DFT results

When monoclinic Zn16GaAl15O16N16 (space group Cm) is calculated with r²SCANh, the magnetic moment per atom is 0.00 μ_B/atom.
When monoclinic AgBe35O36 (space group Cm) is calculated with DFT (r2SCAN) (remark: the magnetic order is undecided), the magnetic moment per atom is 0.01 μ_B/atom.
We ran HSE06+D3 on tetragonal ZnGa2GeN4 (space group I-42m) and found that its magnetic moment per atom is 0.00 μ_B/atom.
When cubic Ca3ScAlSi3O12 (space group Ia-3) is calculated with r²SCAN+U, the magnetic moment per atom is 0.00 μ_B/atom.
We ran DFT (r2SCAN) on hexagonal Bi2Nb3S6 (space group P6_3/mcm) and found that its magnetic moment per atom is 0.00 μ_B/atom.
We ran r²SCANh on Cd5Te4Se (space group P3m1) and found that its magnetic moment per atom is 0.00 μ_B/atom.
We ran hybrid DFT (HSE06) on tetragonal Sr3Ge2O7 (space group I4/mmm) and found that its magnetic moment per atom is 0.00 μ_B/atom.
We ran r²SCAN+rVV10 on orthorhombic Hg2BeTe3 (space group Cmc2_1) and found that its magnetic moment per atom is 0.00 μ_B/atom.
When Ba3Bi2O (space group Cmcm) is calculated with r²SCAN+rVV10, the magnetic moment per atom is 0.00 μ_B/atom.
We ran r²SCAN+rVV10 on orthorhombic AlTeBr (space group Pnma) and found that its magnetic moment per atom is 0.00 μ_B/atom.
We ran DFT (r2SCAN) on tetragonal Y4Sb2O (space group I4/mmm) and found that its magnetic moment per atom is 0.00 μ_B/atom.
When monoclinic ZrV4O12 (space group C2) is calculated with hybrid DFT (HSE06), the magnetic moment per atom is 0.00 μ_B/atom.
We ran DFT (r2SCAN) on hexagonal Sc2HfTaN4 (space group P-6m2) (remark: the magnetic order is undecided) and found that its magnetic moment per atom is 0.06 μ_B/atom.
We ran r²SCAN+rVV10 on rhombohedral NaPt4S8 (space group R-3m) (remark: the magnetic order is undecided) and found that its magnetic moment per atom is 0.00 μ_B/atom.
When tetragonal BaZnPF (space group P4/nmm) is calculated with HSE06+D3, the magnetic moment per atom is 0.00 μ_B/atom.
When Na2LiAlP2 (space group Cmce) is calculated with r²SCAN+rVV10, the magnetic moment per atom is 0.00 μ_B/atom.
When 312 MAX phase Ti3GeC2 is calculated with DFT-PBEsol, the magnetic moment per atom is 0.00 μ_B/atom.
When trigonal TiNbC (space group P3m1) is calculated with DFT (r2SCAN), the magnetic moment per atom is 0.23 μ_B/atom.
When orthorhombic MoIr5 (space group Cmmm) is calculated with DFT (r2SCAN), the magnetic moment per atom is 0.00 μ_B/atom.
When Ni3Mo2O8(TeO3) (space group C2/m) is calculated with r²SCAN+U, the magnetic moment per atom is 0.00 μ_B/atom.
We ran DFT (r2SCAN) on orthorhombic FeB2O4 (space group Pbcn) (remark: the magnetic order is undecided) and found that its magnetic moment per atom is 0.00 μ_B/atom.
When tetragonal Mn3Pd12Ga (space group P4/mmm) is calculated with DFT (r2SCAN) (remark: the magnetic order is undecided), the magnetic moment per atom is 0.93 μ_B/atom.
When monoclinic VCl3·6H2O (space group P2_1/c) is calculated with r²SCAN+rVV10 (remark: the magnetic order is undecided), the magnetic moment per atom is 0.09 μ_B/atom.
We ran DFT (r2SCAN) on Cd5ZnO6 (space group P31m) and found that its magnetic moment per atom is 0.00 μ_B/atom.